When the CuCdAlTe₃ (010) surface (space group Cm, no. 8) (6.5-Å-thick slab) is calculated with SOGGA (remark: doubtful: it includes the strain energy of another functional's geometry), the surface energy is 0.38 J/m^2.